Computed values

Q: What does HSE06 on r2SCAN geometries give for a Zn atom (bonded to 5 O; to 6 O without the defect; 2.53 Å from the defect) at an O vacancy (charge +2; the missing O was bonded to 1 In, 1 Ga and 2 Zn; nearest metals Zn at 1.8 Å, In at 2.1 Å, Zn at 2.5 Å, Ga at 2.7 Å and Zn at 3.1 Å) in amorphous phase of In-Ga-Zn-O with 2:1:3 cation stoichiometry (remark: such values missed their lab check; a learned potential made the glass; includes a lasting rearrangement of the glass)?
A: The ⁶⁷Zn quadrupole coupling C_Q (eQV_zz/h) is -14.9 MHz.

Q: What does rev-vdW-DF2 give for the band of the Si-H stretch of SiH bonded to three Si (3 modes per cell) at the reacting site after the step SiH2Cl2(g) → SiHCl2* + H* (at two neighbouring top atoms (bare Si and bare Si)) on otherwise H-covered Si(111) (1.2 nm² cell) (remark: not checked against measurements; the product may have lower forms)?
A: The IR band intensity per simulation cell (electric field along the surface normal) is 22 km/mol.

Task: estimate the r2SCAN with HSE06 band edges + a polaron self-interaction correction result for a H-for-O substitution in tetragonal O3PbTi (Wyckoff 1b site, 1-fold coordinated by Ti, mean neighbour distance 1.76 Å) (remark: the host's gap is unsure; this method missed its lab check).
Answer: transition level ε(+1/0) measured from the VBM 2.60 eV and transition level ε(+1/0) measured down from the CBM 0.46 eV

Task: estimate the PBE0-D3(BJ)//ωB97X-D3(BJ) result for the gas-phase ion-pair formation e⁻ + MoCpCl2 → MoCl2⁻ + Cp⁺ + e⁻ (remark: not checked against measurements).
Answer: 0 K thermochemical threshold energy 9.61 eV

Task: estimate the DD-PBE0 on HSE06 geometries result for interstitial Au in β-Si3N4 (P63/m) (charge -2, spin 1/2, about Cs symmetry, nucleus: Au with 4 Si at 2.54 to 2.68 Å and 7 N at 2.65 to 2.88 Å, part of the defect, 2.68 Å from the atom with the most spin) (remark: transition-metal guests' couplings missed their lab check; this charge is never the stable one).
Answer: ¹⁹⁷Au isotropic hyperfine coupling constant 277 MHz and ¹⁹⁷Au hyperfine anisotropy parameter (A∥ − a_iso)/2 2.31 MHz

Task: estimate the r2SCAN result for the embedded four-layer slab with hexagonal stacking on (111) in CSi (F-43m, cubic) (for the pair of interfaces, repeat distance 55 Å) (remark: not checked against measurements).
Answer: computed band gap of the unfaulted crystal 1.723 eV

Task: estimate the RPBE//rev-vdW-DF2 result for the reaction Cu(cyclo[CH2CH2CHCHCH2CHCHCH])(hfac)* → Cu(hfac)* + cyclo[CH2CH2CHCHCH2CHCHCH]* on Al-terminated θ-CuAl2(001) (hfac: hexafluoroacetylacetonate) (remark: a pose with a barely broken bond is lower; the saddle has no imaginary mode on a rigid slab; further bonds break past the saddle).
Answer: activation energy from the adsorbed reactant 1.10 eV

Q: What does rev-vdW-DF2 give for SiH adsorbed on Ni/Si-terminated NiSi(111) (periodic surface cell of 1.16 square nanometres) (remark: the surface itself rearranges)?
A: The Φ at 11.2 adsorbates per nm² is 4.71 eV and the average Bader charge per adsorbate at a coverage of 11.2 nm⁻² is 0.07 e.